DFT results

LaF3(0001) surface, reaction La* + 3 F* + NMe3(g) → La vacancy + LaF3(NMe3)(g) at a top La atom (originally bonded to 9 F), lateral cell area of 1.33 nm² by ωB97M-V//r²SCAN+rVV10 (remark: not checked against measurements) => overall reaction energy, normalized per atom removed 5.35 eV
β-ZrF4(100), reaction Zr* + 4 F* + Hdmae(g) → Zr vacancy + ZrF3(dmae)(g) + HF(g) (dmae = 2-dimethylaminoethoxide) at a top Zr atom (originally bonded to 6 F), 1.54 nm² cell by rev-vdW-DF2//r²SCAN+rVV10 (remark: r2SCAN+rVV10 missed its lab check on which materials etch) => overall reaction energy, normalized per atom removed 2.36 eV
six-coordinated surface site of ScF3(100), reaction Sc* + 3 F* + SiCl4(g) → Sc vacancy + ScF2Cl(g) + SiFCl3(g) at a top Sc atom (originally bonded to 6 F), lateral cell area of 1.62 nm² by rev-vdW-DF2//r²SCAN+rVV10 (remark: r2SCAN+rVV10 missed its lab check on which materials etch; includes a rearrangement of the surface; the vacancy's form may be peculiar to r2SCAN+rVV10) => overall reaction energy, normalized per atom removed 4.02 eV
fluorinated α-Al2O3(0001), with 15.3 F per nm², reaction Al* + 3 F* + H(Me2amd)(g) → Al vacancy + AlF2(Me2amd)(g) + HF(g) (Me2amd = N,N'-dimethylacetamidinate) at a top Al atom (originally bonded to 3 O and 3 F), 1.37 nm² cell by rev-vdW-DF2//r²SCAN+rVV10 (remark: r2SCAN+rVV10 missed its lab check on which materials etch) => overall reaction energy, normalized per atom removed 3.65 eV
InF3(01-12) surface, reaction In* + 3 F* + Zn(C2H5)2(g) → In vacancy + InF2(C2H5)(g) + ZnF(C2H5)(g) at a top In atom (originally bonded to 6 F), lateral cell area of 1.17 nm² by ωB97M-V//r²SCAN+rVV10 (remark: r2SCAN+rVV10 missed its lab check on which materials etch) => overall reaction energy, normalized per atom removed 4.03 eV
AlF3/α-AlF3(01-12) with one AlF3 unit added, reaction Al* + 3 F* + 3 H(Me2amd)(g) → Al(Me2amd)3(g) + 3 HF(g) (Me2amd = N,N'-dimethylacetamidinate) at the added Al atom (originally bonded to 5 F), lateral cell area of 1.92 nm² by rev-vdW-DF2//r²SCAN+rVV10 (remark: r2SCAN+rVV10 missed its lab check on which materials etch) => overall reaction energy, normalized per atom removed 3.78 eV
periodic bulk crystal of YF3 [Pnma], etch reaction YF3(s) + 2 Hhfac(g) → YF(hfac)2(g) + 2 HF(g) by RPBE//r²SCAN+rVV10 (remark: only r2SCAN+rVV10 has a lab check's verdict) => overall reaction energy, normalized per atom removed 1.72 eV
GaF3(01-12) at its fivefold site, reaction Ga* + 3 F* + Ga(NMe2)3(g) → Ga vacancy + GaF2(NMe2)(g) + GaF(NMe2)2(g) at a top Ga atom (originally bonded to 5 F), lateral cell area of 2.01 nm² by r²SCAN+rVV10 (remark: this method missed its lab check on which materials etch) => overall reaction energy, normalized per atom removed 4.26 eV
solid Rh [Fm-3m], etch reaction Rh(s) + 2 HCl(g) + 2 PMe3(g) → RhCl2(PMe3)2(g) + H2(g) by r²SCAN+rVV10 => overall reaction energy, normalized per atom removed -1.77 eV
MgF2(110) surface, reaction Mg* + 2 F* + 2 HCl(g) → Mg vacancy + MgCl2(g) + 2 HF(g) at a top Mg atom (originally bonded to 5 F), lateral cell area of 1.58 nm² by rev-vdW-DF2//r²SCAN+rVV10 (remark: r2SCAN+rVV10 missed its lab check on which materials etch) => overall reaction energy, normalized per atom removed 5.15 eV
bare MgO(100), reaction Mg* + 2 HCl(g) + TMEDA(g) → Mg vacancy holding 2 H + MgCl2(TMEDA)(g) (TMEDA = tetramethylethylenediamine) at a top Mg atom (originally bonded to 5 O), 1.41 nm² cell by HSE06-D3(BJ)//r²SCAN+rVV10 (remark: not checked against measurements) => overall reaction energy, normalized per atom removed -1.09 eV
fluorinated (111) facet of bixbyite In2O3 carrying 3.4 F per square nanometre, reaction In* + 3 F* + HCl(g) → In vacancy + InF2Cl(g) + HF(g) at a top In atom (originally bonded to 3 O and 3 F), lateral cell area of 1.78 nm² by HSE06-D3(BJ)//r²SCAN+rVV10 (remark: r2SCAN+rVV10 missed its lab check on which materials etch) => overall reaction energy, normalized per atom removed 5.44 eV
fluorinated monoclinic HfO2(-111), with 18.3 F per nm², reaction Hf* + 4 F* + Ga(NMe2)3(g) → Hf vacancy + HfF3(NMe2)(g) + GaF(NMe2)2(g) at a top Hf atom (originally bonded to already come out onto the surface, 6.3 Å from its site, and has 6 F), in a rebuilt form of the surface, 1.31 nm² cell by HSE06-D3(BJ)//r²SCAN+rVV10 (remark: r2SCAN+rVV10 missed its lab check on which materials etch; the surface has many rebuilt forms, and lower ones may exist; the surface is metastable, as it has a lower form) => overall reaction energy, normalized per atom removed 3.00 eV
periodic bulk crystal of CoO [Fm-3m], etch reaction CoO(s) + 2 HCOOH(g) → Co(HCOO)2(g) + H2O(g) by r²SCAN+rVV10 => overall reaction energy, normalized per atom removed 1.12 eV
periodic bulk crystal of ZrF4 [C2/c], etch reaction ZrF4(s) + 3 CH4(g) → ZrF(CH3)3(g) + 3 HF(g) by RPBE//r²SCAN+rVV10 (remark: only r2SCAN+rVV10 has a lab check's verdict) => overall reaction energy, normalized per atom removed 7.63 eV
BaF2(111), reaction Ba* + 2 F* + HI(g) → Ba vacancy + BaFI(g) + HF(g) at a top Ba atom (originally bonded to 7 F), 1.48 nm² cell by r²SCAN+rVV10 (remark: this method missed its lab check on which materials etch) => overall reaction energy, normalized per atom removed 5.54 eV
HfF4(100) with a single HfF4 unit added, reaction Hf* + 4 F* + SiI4(g) → HfF3I(g) + SiFI3(g) at the added Hf atom (originally bonded to 6 F), lateral cell area of 1.52 nm² by rev-vdW-DF2//r²SCAN+rVV10 (remark: r2SCAN+rVV10 missed its lab check on which materials etch) => overall reaction energy, normalized per atom removed 1.25 eV
bulk MgCl2 [R-3m], etch reaction MgCl2(s) + H(Me2amd)(g) → MgCl(Me2amd)(g) + HCl(g) (Me2amd = N,N'-dimethylacetamidinate) by HSE06-D3(BJ)//r²SCAN+rVV10 (remark: only r2SCAN+rVV10 has a lab check's verdict) => overall reaction energy, normalized per atom removed 2.89 eV
solid Co [P63/mmc], etch reaction Co(s) + CO(g) → Co(CO)(g) by rev-vdW-DF2//r²SCAN+rVV10 (remark: only r2SCAN+rVV10 has a lab check's verdict) => overall reaction energy, normalized per atom removed 3.04 eV
fluorinated m-HfO2(-111) with 18.3 F/nm², reaction Hf* + 4 F* + 2 HNMe2(g) → Hf vacancy + HfF2(NMe2)2(g) + 2 HF(g) at a top Hf atom (originally bonded to already come out onto the surface, 6.3 Å from its site, and has 6 F), on a reconstructed surface, cell area 1.31 nm² by rev-vdW-DF2//r²SCAN+rVV10 (remark: r2SCAN+rVV10 missed its lab check on which materials etch; the surface has many rebuilt forms, and lower ones may exist; the surface is metastable, as it has a lower form) => overall reaction energy, normalized per atom removed 4.41 eV
LaCl3(10-10) surface, reaction La* + 3 Cl* + pyridine(g) → La vacancy + LaCl3(py)(g) (py = pyridine) at a top La atom (originally bonded to 8 Cl), lateral cell area of 1.96 nm² by rev-vdW-DF2//r²SCAN+rVV10 (remark: not checked against measurements) => overall reaction energy, normalized per atom removed 3.18 eV
solid Ru [P63/mmc], etch reaction Ru(s) + 3 Hhfac(g) → Ru(hfac)3(g) + 1.5 H2(g) by r²SCAN+rVV10 => overall reaction energy, normalized per atom removed 0.41 eV
bulk CuCl2 [C2/m], etch reaction CuCl2(s) + 2 HI(g) → CuI2(g) + 2 HCl(g) by r²SCAN+rVV10 => overall reaction energy, normalized per atom removed 1.19 eV
NiF2(110) surface, reaction Ni* + 2 F* + Al(CH3)3(g) → Ni vacancy + NiF(CH3)(g) + AlF(CH3)2(g) at a top Ni atom (originally bonded to 5 F), lateral cell area of 1.20 nm² by RPBE//r²SCAN+rVV10 (remark: r2SCAN+rVV10 missed its lab check on which materials etch) => overall reaction energy, normalized per atom removed 1.90 eV